Simulation summary

Within r2SCAN+rVV10, a (102)-oriented ScSbO<sub>4</sub> surface (P2/c) is found to have a semi-local DFT ionization potential (IP) of 8.01 eV and an electron affinity at the semilocal level of 5.08 eV. Within r²SCAN, a (100)-oriented CsY<sub>2</sub>CuTa<sub>4</sub>O<sub>14</sub> surface (P2<sub>1</sub>/c) is found to have a semi-local DFT ionization potential (IP) of 2.11 eV and an electron affinity at the semilocal level of 0.54 eV. Within r²SCAN, a (131)-oriented Na<sub>3</sub>ScIn<sub>2</sub>S<sub>6</sub> surface (C2/m) (against: water) is found to have a semi-local DFT ionization potential (IP) of 5.71 eV and an electron affinity at the semilocal level of 3.43 eV. Within r2SCAN+rVV10, a (0001)-oriented RbBiSe<sub>2</sub> surface (P6<sub>3</sub>/mmc) is found to have a semi-local DFT ionization potential (IP) of 1.90 eV and an electron affinity at the semilocal level of 0.51 eV. Within r2SCAN+rVV10, a (010)-oriented TlYMgS<sub>3</sub> surface (Cmcm) is found to have a semi-local DFT ionization potential (IP) of 5.25 eV and an electron affinity at the semilocal level of 2.55 eV. Within r2SCAN+rVV10, the (101) surface of AgHfF7 (P21) (remark: a learned potential puts a cut that couldn't be used 0.09 J/m² lower) is found to have a semi-local DFT ionization potential (IP) of 9.62 eV and an electron affinity at the semilocal level of 8.41 eV. Within r2SCAN+rVV10, a (0001)-oriented Ge(SeO<sub>4</sub>)<sub>2</sub> surface (P-3) is found to have a semi-local DFT ionization potential (IP) of 9.52 eV and an electron affinity at the semilocal level of 6.62 eV. Within r2SCAN+rVV10, the (001) surface of NiAlF7 (P21) is found to have a semi-local DFT ionization potential (IP) of 10.61 eV and an electron affinity at the semilocal level of 10.20 eV. Within r²SCAN, a (010)-oriented Y<sub>2</sub>MgGeO<sub>6</sub> surface (P2<sub>1</sub>/c) (against: GaAs) is found to have a semi-local DFT ionization potential (IP) of 7.04 eV and an electron affinity at the semilocal level of 1.29 eV. Within r2SCAN+rVV10, a (101)-oriented NaAlTe<sub>2</sub> surface (I-42d) (atoms: as cut, against: water) (remark: from the mean of two faces 2.0 eV apart) is found to have a semi-local DFT ionization potential (IP) of 4.65 eV and an electron affinity at the semilocal level of 1.82 eV. Within r2SCAN+rVV10, a (102)-oriented BeCO<sub>3</sub> surface (P4<sub>1</sub>22) is found to have a semi-local DFT ionization potential (IP) of 9.07 eV and an electron affinity at the semilocal level of 2.24 eV. a (0001)-oriented Pb<sub>2</sub>Hf<sub>2</sub>Ge<sub>11</sub>O<sub>30</sub> surface (P-31m) (against: GaN) was studied in r2SCAN+rVV10 (remark: about 1.6 eV less on a face of like energy), where its semi-local DFT ionization potential (IP) equals 9.85 eV and its electron affinity at the semilocal level equals 8.26 eV.